Compound	Space group	Theory	Result
Al₃Ir₂NiTiSc₂	Amm2	r2SCAN meta-GGA	electrons per atom (filled shells, Ir 5d) 8.0; band centre from the Fermi level (filled shells, Ir 5d) -3.04 eV; electrons per atom (filled shells, Al 3p) 2.4; band centre from the Fermi level (filled shells, Al 3p) -3.12 eV
W₂VB₂	P4/mbm	r2SCAN meta-GGA	electrons per atom (filled shells, V 3d) 3.9; band centre from the Fermi level (filled shells, V 3d) -2.65 eV; electrons per atom (filled shells, W 5d) 4.9; band centre from the Fermi level (filled shells, W 5d) -4.04 eV; electrons per atom (filled shells, B 2p) 2.6; band centre from the Fermi level (filled shells, B 2p) -5.14 eV
Al₄Ga₄Mg	I4/mmm	r2SCAN meta-GGA	electrons per atom (filled shells, Ga 4s) 1.2; band centre from the Fermi level (filled shells, Ga 4s) -5.63 eV; electrons per atom (filled shells, Ga 4p) 2.0; band centre from the Fermi level (filled shells, Ga 4p) -4.31 eV; electrons per atom (filled shells, Al 3p) 2.1; band centre from the Fermi level (filled shells, Al 3p) -4.40 eV
Al₂Pd₃NiZr₂	P3m1	r2SCAN meta-GGA	electrons per atom (filled shells, Al 3p) 2.4; band centre from the Fermi level (filled shells, Al 3p) -2.94 eV
CuRu₄Nb₃	I4/mmm	r2SCAN meta-GGA	electrons per atom (filled shells, Nb 4d) 4.0; band centre from the Fermi level (filled shells, Nb 4d) -3.54 eV; electrons per atom (filled shells, Ru 4d) 7.3; band centre from the Fermi level (filled shells, Ru 4d) -3.22 eV; electrons per atom (filled shells, Cu 3d) 9.7; band centre from the Fermi level (filled shells, Cu 3d) -2.68 eV
lanthanum dicyanamide	Cmcm	r2SCAN meta-GGA	electrons per atom (filled shells, N 2p) 3.7; band centre from the valence band top (filled shells, N 2p) -3.29 eV
Sn₂Zr₂Hf	P4/mbm	r2SCAN meta-GGA	electrons per atom (filled shells, Sn 5p) 2.9; band centre from the Fermi level (filled shells, Sn 5p) -2.90 eV
Al₄Zn₃AuY₂	P4̄m2	r2SCAN meta-GGA	electrons per atom (filled shells, Al 3p) 2.7; band centre from the Fermi level (filled shells, Al 3p) -3.17 eV
LaTeCl	Pnma	r2SCAN+rVV10	electrons per atom (filled shells, La 5d) 1.7; electrons per atom (filled shells, La 4f) 0.2; band centre from the valence band top (filled shells, La 4f) -1.85 eV; electrons per atom (filled shells, Te 5s) 1.7; band centre from the valence band top (filled shells, Te 5s) -10.10 eV; electrons per atom (filled shells, Te 5p) 4.5
InNi₅Si	P4/mmm	r2SCAN meta-GGA	electrons per atom (filled shells, Ni 3d) 8.9; band centre from the Fermi level (filled shells, Ni 3d) -1.61 eV; electrons per atom (filled shells, In 5s) 1.2; band centre from the Fermi level (filled shells, In 5s) -6.66 eV; electrons per atom (filled shells, In 5p) 2.5; band centre from the Fermi level (filled shells, In 5p) -3.64 eV
Cu₃RhBa₂Sb₄	P4̄m2	r2SCAN meta-GGA	electrons per atom (filled shells, Ba 5p) 6.0; band centre from the Fermi level (filled shells, Ba 5p) -13.58 eV; electrons per atom (filled shells, Rh 4d) 8.6; band centre from the Fermi level (filled shells, Rh 4d) -2.05 eV; electrons per atom (filled shells, Cu 3d) 9.8; band centre from the Fermi level (filled shells, Cu 3d) -3.15 eV
RhCoRbSe₃	P2₁/m	r2SCAN meta-GGA	electrons per atom (filled shells, Rb 4p) 6.0; band centre from the valence band top (filled shells, Rb 4p) -11.63 eV; electrons per atom (filled shells, Co 3d) 7.6; band centre from the valence band top (filled shells, Co 3d) -2.66 eV; electrons per atom (filled shells, Rh 4d) 8.0; band centre from the valence band top (filled shells, Rh 4d) -2.52 eV
BiIn₅La₆	Immm	r2SCAN meta-GGA	electrons per atom (filled shells, In 5p) 2.0; band centre from the Fermi level (filled shells, In 5p) -1.52 eV; electrons per atom (filled shells, Bi 6s) 1.6; band centre from the Fermi level (filled shells, Bi 6s) -11.04 eV; electrons per atom (filled shells, Bi 6p) 3.4; band centre from the Fermi level (filled shells, Bi 6p) -2.59 eV
Ti₆BTe₂	P6̄2m	r2SCAN meta-GGA	electrons per atom (filled shells, Te 5p) 4.4; band centre from the Fermi level (filled shells, Te 5p) -5.47 eV
Pd₅Sc₄Sr	P4/mmm	r2SCAN meta-GGA	electrons per atom (filled shells, Sc 3d) 1.7; band centre from the Fermi level (filled shells, Sc 3d) -2.44 eV; electrons per atom (filled shells, Pd 4d) 9.3; band centre from the Fermi level (filled shells, Pd 4d) -3.52 eV
C₄H₁₀Cl₄O₂W	Cc	r2SCAN+rVV10	electrons per atom (filled shells, O 2p) 4.1; band centre from the valence band top (filled shells, O 2p) -6.52 eV; electrons per atom (filled shells, Cl 3p) 5.4; band centre from the valence band top (filled shells, Cl 3p) -3.70 eV
Bi₂SrK₇B₁₅O₃₀	R32	r2SCAN meta-GGA	electrons per atom (filled shells, B 2p) 1.1; band centre from the valence band top (filled shells, B 2p) -5.73 eV; electrons per atom (filled shells, O 2p) 5.0; band centre from the valence band top (filled shells, O 2p) -3.75 eV
ScAgBaTe₃	P2₁/m	r2SCAN+rVV10	electrons per atom (filled shells, Te 5s) 1.8; band centre from the valence band top (filled shells, Te 5s) -10.92 eV; electrons per atom (filled shells, Te 5p) 4.9; band centre from the valence band top (filled shells, Te 5p) -2.43 eV
InMg₂Sr₃	P3̄m1	r2SCAN meta-GGA	electrons per atom (filled shells, In 5s) 1.7; band centre from the Fermi level (filled shells, In 5s) -5.05 eV; electrons per atom (filled shells, In 5p) 3.5; band centre from the Fermi level (filled shells, In 5p) -1.01 eV
KCaInCl6	P-31c	r2SCAN+rVV10	electrons per atom (filled shells, K 3p) 6.0; band centre from the valence band top (filled shells, K 3p) -10.74 eV; electrons per atom (filled shells, In 5s) 0.8; band centre from the valence band top (filled shells, In 5s) -5.58 eV; electrons per atom (filled shells, In 5p) 1.4; electrons per atom (filled shells, Cl 3p) 5.6
Hf₄AlN₂S	P6̄m2	r2SCAN meta-GGA	electrons per atom (filled shells, S 3p) 4.5; band centre from the Fermi level (filled shells, S 3p) -6.09 eV
Ag2ZrTi2S6	P-31m	r2SCAN meta-GGA	electrons per atom (filled shells, Ag 4d) 9.8; band centre from the Fermi level (filled shells, Ag 4d) -4.33 eV; electrons per atom (filled shells, Zr 4d) 2.7; electrons per atom (filled shells, Ti 3d) 2.7; band centre from the Fermi level (filled shells, Ti 3d) -3.03 eV; electrons per atom (filled shells, S 3p) 4.7
Pd₈Ge₂As	Immm	r2SCAN meta-GGA	electrons per atom (filled shells, As 4s) 1.7; band centre from the Fermi level (filled shells, As 4s) -11.77 eV; electrons per atom (filled shells, As 4p) 3.3; band centre from the Fermi level (filled shells, As 4p) -5.00 eV
LaPt2Ga	Pnma	r2SCAN meta-GGA	electrons per atom (filled shells, Ga 4s) 1.2; band centre from the Fermi level (filled shells, Ga 4s) -7.10 eV; electrons per atom (filled shells, Ga 4p) 2.1; band centre from the Fermi level (filled shells, Ga 4p) -3.69 eV
Zr3Te4	P63/m	r2SCAN+rVV10	electrons per atom (filled shells, Zr 4d) 3.2; band centre from the Fermi level (filled shells, Zr 4d) -2.55 eV; electrons per atom (filled shells, Te 5s) 1.7; band centre from the Fermi level (filled shells, Te 5s) -11.91 eV; electrons per atom (filled shells, Te 5p) 4.3; band centre from the Fermi level (filled shells, Te 5p) -3.60 eV
CHN₅O₂	P2₁	r2SCAN+rVV10	electrons per atom (filled shells, N 2p) 2.9; band centre from the valence band top (filled shells, N 2p) -4.20 eV
CaCu9Al4	I4/mcm	r2SCAN meta-GGA	electrons per atom (filled shells, Cu 3d) 9.7; band centre from the Fermi level (filled shells, Cu 3d) -3.36 eV; electrons per atom (filled shells, Al 3p) 2.8; band centre from the Fermi level (filled shells, Al 3p) -3.36 eV
U₂TlRb₃Te₆	C2/m	r2SCAN+rVV10	electrons per atom (filled shells, U 5f) 2.9; band centre from the valence band top (filled shells, U 5f) -0.61 eV; electrons per atom (filled shells, Te 5s) 1.7; band centre from the valence band top (filled shells, Te 5s) -10.18 eV; electrons per atom (filled shells, Te 5p) 4.6; band centre from the valence band top (filled shells, Te 5p) -1.75 eV
OsK₂CsBr₈	P2/m	r2SCAN+rVV10	electrons per atom (filled shells, Br 4p) 5.4; band centre from the Fermi level (filled shells, Br 4p) -2.62 eV
In₄Pd₂Lu₅	Pbam	r2SCAN meta-GGA	electrons per atom (filled shells, Lu 5d) 2.1; band centre from the Fermi level (filled shells, Lu 5d) -2.47 eV; electrons per atom (filled shells, Lu 4f) 14; band centre from the Fermi level (filled shells, Lu 4f) -5.33 eV; electrons per atom (filled shells, Pd 4d) 9.2; band centre from the Fermi level (filled shells, Pd 4d) -3.80 eV
KGdThTe6	Amm2	r2SCAN+rVV10	electrons per atom (filled shells, K 3p) 6.0; band centre from the valence band top (filled shells, K 3p) -14.27 eV; electrons per atom (filled shells, Gd 5d) 2.0; electrons per atom (filled shells, Gd 4f) 7.1; band centre from the valence band top (filled shells, Gd 4f) -5.03 eV; electrons per atom (filled shells, Th 6d) 2.5
MnHg₂Rb₃Cl₉	P3̄m1	r2SCAN+U+rVV10	electrons per atom (filled shells, Rb 4p) 6.0; band centre from the valence band top (filled shells, Rb 4p) -9.94 eV; electrons per atom (filled shells, Hg 5d) 10; band centre from the valence band top (filled shells, Hg 5d) -6.23 eV; electrons per atom (filled shells, Mn 3d) 5.2; band centre from the valence band top (filled shells, Mn 3d) -3.30 eV